Simulation summary

Q: What does r²SCAN give for Ge4TeO11 (P-1) (temperature: 300)?
A: The lattice thermal conductivity in its best direction at 300 K by the Boltzmann equation in r2SCAN is 15.14 W/(m K), the mean lattice thermal conductivity with one isotope of each element at 300 K by the Boltzmann equation in r2SCAN is 13.02 W/(m K), the share of the heat-carrying phonons' scattering that is by four-phonon collisions at 300 K by the Boltzmann equation in r2SCAN is 2.8 %, the free path beyond which half of the heat is carried at 300 K by the Boltzmann equation in r2SCAN is 62.2 nm, the lattice thermal conductivity along a at 300 K by the Boltzmann equation in r2SCAN is 10.64 W/(m K) and the lattice thermal conductivity along b at 300 K by the Boltzmann equation in r2SCAN is 13.16 W/(m K).

Task: estimate the r2SCAN+rVV10 result for CdAg$_2$SiTe$_4$ (I$\bar{4}$2m) (temperature: 300).
Answer: lattice thermal conductivity in its best direction at 300 K by the Boltzmann equation in r2SCAN 0.79 W/(m K), mean lattice thermal conductivity with one isotope of each element at 300 K by the Boltzmann equation in r2SCAN 0.73 W/(m K), share of the heat-carrying phonons' scattering that is by four-phonon collisions at 300 K by the Boltzmann equation in r2SCAN 32.8 %, free path beyond which half of the heat is carried at 300 K by the Boltzmann equation in r2SCAN 13.2 nm, lattice thermal conductivity along a at 300 K by the Boltzmann equation in r2SCAN 0.79 W/(m K) and lattice thermal conductivity along b at 300 K by the Boltzmann equation in r2SCAN 0.79 W/(m K)

Q: What does r²SCAN give for BeGeB2N4 (I-42m) (temperature: 300)?
A: The lattice thermal conductivity in its best direction at 300 K by the Boltzmann equation in r2SCAN is 123.42 W/(m K), the mean lattice thermal conductivity with one isotope of each element at 300 K by the Boltzmann equation in r2SCAN is 134.43 W/(m K), the share of the heat-carrying phonons' scattering that is by four-phonon collisions at 300 K by the Boltzmann equation in r2SCAN is 1.1 %, the free path beyond which half of the heat is carried at 300 K by the Boltzmann equation in r2SCAN is 380.7 nm, the lattice thermal conductivity along a at 300 K by the Boltzmann equation in r2SCAN is 112.35 W/(m K) and the lattice thermal conductivity along b at 300 K by the Boltzmann equation in r2SCAN is 112.35 W/(m K).

Task: estimate the r²SCAN result for Pt$_3$CaO$_6$ (Cmmm) (temperature: 300).
Answer: lattice thermal conductivity in its best direction at 300 K by the Boltzmann equation in r2SCAN 50.54 W/(m K), mean lattice thermal conductivity with one isotope of each element at 300 K by the Boltzmann equation in r2SCAN 43.36 W/(m K), share of the heat-carrying phonons' scattering that is by four-phonon collisions at 300 K by the Boltzmann equation in r2SCAN 4.4 %, free path beyond which half of the heat is carried at 300 K by the Boltzmann equation in r2SCAN 165.5 nm, lattice thermal conductivity along a at 300 K by the Boltzmann equation in r2SCAN 42.27 W/(m K) and lattice thermal conductivity along b at 300 K by the Boltzmann equation in r2SCAN 35.47 W/(m K)

Task: estimate the r2SCAN+rVV10 result for In$_5$As$_3$S$_3$ (Pmm2).
Answer: lattice thermal conductivity in its best direction at 300 K by the Boltzmann equation in r2SCAN 6.33 W/(m K)

Q: What does r²SCAN give for normal spinel magnesium orthostannate (temperature: 300)?
A: The lattice thermal conductivity in its best direction at 300 K by the Boltzmann equation in r2SCAN is 27.70 W/(m K), the mean lattice thermal conductivity with one isotope of each element at 300 K by the Boltzmann equation in r2SCAN is 29.01 W/(m K), the share of the heat-carrying phonons' scattering that is by four-phonon collisions at 300 K by the Boltzmann equation in r2SCAN is 2.8 %, the free path beyond which half of the heat is carried at 300 K by the Boltzmann equation in r2SCAN is 140.6 nm, the lattice thermal conductivity along a at 300 K by the Boltzmann equation in r2SCAN is 27.70 W/(m K) and the lattice thermal conductivity along b at 300 K by the Boltzmann equation in r2SCAN is 27.70 W/(m K).

Task: estimate the r2SCAN+rVV10 result for AlSiS (R$\bar{3}$m) (temperature: 300).
Answer: lattice thermal conductivity in its best direction at 300 K by the Boltzmann equation in r2SCAN 41.00 W/(m K), mean lattice thermal conductivity with one isotope of each element at 300 K by the Boltzmann equation in r2SCAN 29.01 W/(m K), share of the heat-carrying phonons' scattering that is by four-phonon collisions at 300 K by the Boltzmann equation in r2SCAN 7.0 %, free path beyond which half of the heat is carried at 300 K by the Boltzmann equation in r2SCAN 74.1 nm, lattice thermal conductivity along a at 300 K by the Boltzmann equation in r2SCAN 41.00 W/(m K) and lattice thermal conductivity along b at 300 K by the Boltzmann equation in r2SCAN 41.00 W/(m K)

Q: What does r2SCAN+rVV10 give for Sn$_3$Ir$_4$LaSb$_9$ (R3) (temperature: 300)?
A: The lattice thermal conductivity in its best direction at 300 K by the Boltzmann equation in r2SCAN is 2.97 W/(m K), the mean lattice thermal conductivity with one isotope of each element at 300 K by the Boltzmann equation in r2SCAN is 2.93 W/(m K), the share of the heat-carrying phonons' scattering that is by four-phonon collisions at 300 K by the Boltzmann equation in r2SCAN is 11.7 %, the free path beyond which half of the heat is carried at 300 K by the Boltzmann equation in r2SCAN is 63.6 nm, the lattice thermal conductivity along a at 300 K by the Boltzmann equation in r2SCAN is 2.88 W/(m K) and the lattice thermal conductivity along b at 300 K by the Boltzmann equation in r2SCAN is 2.88 W/(m K).

Task: estimate the r²SCAN result for Sn$_4$AlGaRb$_2$ (Cc) (temperature: 300).
Answer: lattice thermal conductivity in its best direction at 300 K by the Boltzmann equation in r2SCAN 0.62 W/(m K), mean lattice thermal conductivity with one isotope of each element at 300 K by the Boltzmann equation in r2SCAN 0.53 W/(m K), share of the heat-carrying phonons' scattering that is by four-phonon collisions at 300 K by the Boltzmann equation in r2SCAN 19.2 %, free path beyond which half of the heat is carried at 300 K by the Boltzmann equation in r2SCAN 7.3 nm, lattice thermal conductivity along a at 300 K by the Boltzmann equation in r2SCAN 0.58 W/(m K) and lattice thermal conductivity along b at 300 K by the Boltzmann equation in r2SCAN 0.62 W/(m K)

Task: estimate the r2SCAN+rVV10 result for Zn$_3$GeP$_2$Se$_2$ (I$\bar{4}$2d).
Answer: lattice thermal conductivity in its best direction at 300 K by the Boltzmann equation in r2SCAN 10.79 W/(m K)

Task: estimate the r²SCAN result for ZnAl2SiN4 (Pmn21) (temperature: 300, grain: 20).
Answer: lattice thermal conductivity in its best direction at 300 K by the Boltzmann equation in r2SCAN 74.45 W/(m K), mean lattice thermal conductivity with one isotope of each element at 300 K by the Boltzmann equation in r2SCAN 70.69 W/(m K), share of the heat-carrying phonons' scattering that is by four-phonon collisions at 300 K by the Boltzmann equation in r2SCAN 2.5 %, free path beyond which half of the heat is carried at 300 K by the Boltzmann equation in r2SCAN 595.4 nm, lattice thermal conductivity along a at 300 K by the Boltzmann equation in r2SCAN 69.94 W/(m K) and lattice thermal conductivity along b at 300 K by the Boltzmann equation in r2SCAN 60.29 W/(m K)

Q: What does r2SCAN+rVV10 give for CdCuSi$_3$Sb$_5$ (P1) (temperature: 300)?
A: The lattice thermal conductivity in its best direction at 300 K by the Boltzmann equation in r2SCAN is 8.63 W/(m K), the mean lattice thermal conductivity with one isotope of each element at 300 K by the Boltzmann equation in r2SCAN is 8.33 W/(m K), the share of the heat-carrying phonons' scattering that is by four-phonon collisions at 300 K by the Boltzmann equation in r2SCAN is 11.5 %, the free path beyond which half of the heat is carried at 300 K by the Boltzmann equation in r2SCAN is 266.8 nm, the lattice thermal conductivity along a at 300 K by the Boltzmann equation in r2SCAN is 8.51 W/(m K) and the lattice thermal conductivity along b at 300 K by the Boltzmann equation in r2SCAN is 8.05 W/(m K).

Experiment gives Cu2SiS3 (high-temperature modification) a thermal conductivity of 2.3 W/(m K) (sample with excess chalcogen).
Q: What does r²SCAN give for Cu$_2$SiS$_3$ (Imm2) (temperature: 300)?
A: The lattice thermal conductivity in its best direction at 300 K by the Boltzmann equation in r2SCAN is 7.19 W/(m K), the mean lattice thermal conductivity with one isotope of each element at 300 K by the Boltzmann equation in r2SCAN is 6.42 W/(m K), the share of the heat-carrying phonons' scattering that is by four-phonon collisions at 300 K by the Boltzmann equation in r2SCAN is 14.6 %, the free path beyond which half of the heat is carried at 300 K by the Boltzmann equation in r2SCAN is 143.0 nm, the lattice thermal conductivity along a at 300 K by the Boltzmann equation in r2SCAN is 5.83 W/(m K) and the lattice thermal conductivity along b at 300 K by the Boltzmann equation in r2SCAN is 7.19 W/(m K).

Task: estimate the r²SCAN result for TaAu$_2$CuTe$_4$ (P$\bar{4}$2c).
Answer: lattice thermal conductivity in its best direction at 300 K by the Boltzmann equation in r2SCAN 1.97 W/(m K)

Q: What does r²SCAN give for 3R-RhCuO$_2$ (temperature: 300)?
A: The lattice thermal conductivity in its best direction at 300 K by the Boltzmann equation in r2SCAN is 80.68 W/(m K), the mean lattice thermal conductivity with one isotope of each element at 300 K by the Boltzmann equation in r2SCAN is 81.82 W/(m K), the share of the heat-carrying phonons' scattering that is by four-phonon collisions at 300 K by the Boltzmann equation in r2SCAN is 19.0 %, the free path beyond which half of the heat is carried at 300 K by the Boltzmann equation in r2SCAN is 108.1 nm, the lattice thermal conductivity along a at 300 K by the Boltzmann equation in r2SCAN is 80.68 W/(m K) and the lattice thermal conductivity along b at 300 K by the Boltzmann equation in r2SCAN is 80.68 W/(m K).

In the lab, AgInTe2 (I-42d) shows a thermal conductivity of 1.55 W/(m K) (chalcopyrite).
Q: What does r2SCAN+rVV10 give for chalcopyrite silver indium ditelluride (temperature: 300)?
A: The lattice thermal conductivity in its best direction at 300 K by the Boltzmann equation in r2SCAN is 1.65 W/(m K), the mean lattice thermal conductivity with one isotope of each element at 300 K by the Boltzmann equation in r2SCAN is 1.56 W/(m K), the share of the heat-carrying phonons' scattering that is by four-phonon collisions at 300 K by the Boltzmann equation in r2SCAN is 37.0 %, the free path beyond which half of the heat is carried at 300 K by the Boltzmann equation in r2SCAN is 87.3 nm, the lattice thermal conductivity along a at 300 K by the Boltzmann equation in r2SCAN is 1.52 W/(m K) and the lattice thermal conductivity along b at 300 K by the Boltzmann equation in r2SCAN is 1.52 W/(m K).